Calculated properties

Zn3Cd2S4Se (Imm2) / r2SCAN / atomic volume 22.4 A^3/atom
kesterite-type SnZnCu2Se4, zirconium at the tin position (Zr(Sn)), substituted fraction x = 1/5 / optB88-vdW (remark: doubtful: it includes the strain energy of another functional's geometry) / ΔE_sub -2.28 eV
Ni4Pt4Mn (I4/mmm) / PBEsol / E_form -0.11 eV/atom
Hf3SSe3Te2 (P3m1), neutral tellurium vacancy (V(Te)) (site 1 of 2), periodic cell with 36 atoms / MS-PBEl / electronic DOS in a window of about ±0.4 eV centered on the Fermi energy 0.276 states/eV per atom
Ag8Au3 (C2/m), (100) surface plane, 8.7 Å thick film / HSE06 (remark: doubtful) / electronic DOS in a window of about ±0.2 eV centered on the Fermi energy 0.229 states/eV per atom
Fe6MnGe (P-6m2) / PBEsol (remark: doubtful) / electronic DOS in a window of about ±0.4 eV centered on the Fermi energy 1.090 states/eV per atom / spin polarization near the Fermi level -5.89 % / highest spin magnetic moment among all atomic sites 2.316 μB
gamma-InSe (R3m), Zn substituting for Se (site 2 of 2), 1 in 14 / HSE06+D3(BJ) (remark: doubtful) / net spin magnetic moment per cell 0.250 μB / highest spin magnetic moment among all atomic sites 0.022 μB
HgAsP (R3m), (11-20) surface plane, 8.7 Å thick film / PBEsol / surface formation energy 0.49 J/m2
Ir4Ru (I4/m), (110) surface plane, 8.5 Å thick film / r2SCAN / mean nearest-neighbour distance 2.603 Å / distance between the top and bottom atomic planes of the slab 7.391 Å / smallest interatomic separation 2.572 Å
Ca5Ge3H (I4/mcm), neutral hydrogen vacancy (V(H)), periodic cell with 36 atoms / r2SCAN / average outward displacement of the defect's nearest neighbors 0.190 Å / max. displacement of host atoms 0.193 Å
2H-ScCuO2 (P63/mmc), Lu substituting for Sc, 5.56% Lu / HSE06 / a-axis length 3.236 Å / length of lattice vector c 11.37 Å / ⟨dNN⟩ (dopant site, 6-fold coordination) 2.206 Å / volume change per atom 0.801 %
TaHfCN (R-3m) / vdW-DF2 / calculated band-gap energy 0.00 eV
MgSeO4 (I-4), Nb substituting for Se, 1 in 8 / r2SCAN (remark: doubtful) / ΔE_sub -4.31 eV
Ag3Pt, film with its surfaces parallel to the (010) planes, ~8 Å thick ({110} of the parent cubic lattice), outermost Ag replaced by Au / BEEF-vdW / E_vac − EF 5.25 eV
BaSe2O5 (C2/c), sheet, 1 layer / LDA / calculated band-gap energy 3.42 eV
Pt3Nb2S6Se4 (P3m1) / r²SCAN+D3(BJ) / a-axis length 3.537 Å / length of lattice vector c 28.04 Å
Cu4Mg2Si2S2SbTe5 (P1), near configuration / rev-vdW-DF2 / calculated widest band gap in the vicinity of the Fermi level 0.497 eV / calculated HOMO-LUMO gap 0.000 eV
Zn3Ta (P4/mmm), manganese at the tantalum position (Mn(Ta)), substituted fraction x = 1/8 / PBEsol / ΔE_sub 0.54 eV
AlCa2Sr (P4/mmm), neutral strontium-on-calcium antisite defect (Sr(Ca)), periodic cell with 32 atoms / BEEF-vdW / electronic DOS in a window of about ±0.4 eV centered on the Fermi energy 0.941 states/eV per atom
Zn2MgS2Se (Imm2), (100) surface plane, 5.8 Å thick film / r²SCAN+D3(BJ) / electron affinity χ 3.19 eV
Ge6SnSe8, neutral germanium vacancy (V(Ge)) in a sheet, periodic cell with 30 atoms / HSE06 / calculated widest band gap in the vicinity of the Fermi level 1.073 eV / calculated HOMO-LUMO gap 1.073 eV
GdTe3 (Cmcm), 2D slab, number of layers: 1 / rVV10 / mean nearest-neighbour distance 3.179 Å / thickness between the outermost atoms 9.298 Å / a-axis length 4.402 Å
Au7Pd5, film with its surfaces parallel to the (100) planes, thickness ≈ 13 Å, indexed as {10-12} in the underlying hexagonal cell, Ag substituted for the outermost Au / PBEsol / mean nearest-neighbour distance 2.776 Å / thickness between the outermost atoms 11.22 Å / minimum distance d_min from a substitution site to any atom in the rest of the slab 2.806 Å
Al2O3 (C2/c), (001) surface plane, 11.6 Å thick film / sX-LDA / calculated minimum vertical band gap 5.278 eV; vs experimental value: bulk Al2O3 (α, R-3c): band gap = 8.7 eV (single crystal)